First-principles data

Crystal & Space group & System & experiment & Theory & Remark & Result \\
\hline
ZrHf$_{2}$S$_{4}$Te$_{2}$ & - & neutral tellurium on the hafnium site in a sheet, 36-atom cell, from the pure elements & - & PBE & doubtful: it includes the strain energy of another functional's geometry & ΔE$_{f}$ 4.58 eV \\
D022-Ga$_{3}$Ti & I4/mmm, #139 & (1 0 0) face, 5.6 Å film & - & PBEsol & - & avg. NN distance r$_{NN}$ 2.675 Å; slab thickness between the outermost nuclei 3.895 Å; shortest interatomic distance 2.634 Å \\
β-cesium chloride & - & - & CsCl (CsCl type, Pm-3m): band gap = 8.3 eV (mostly low-temperature values) & HSE06@PBE & - & calculated max. energy gap near E$_{F}$ 6.174 eV; calculated energy of the lowest unoccupied state relative to the highest occupied state 6.174 eV \\
GaAl$_{2}$Li$_{3}$O$_{6}$ & C2/m, #12 & (0 1 0) face, 4.3 Å film & - & PBE & - & calculated E$_{gap}$ 2.46 eV \\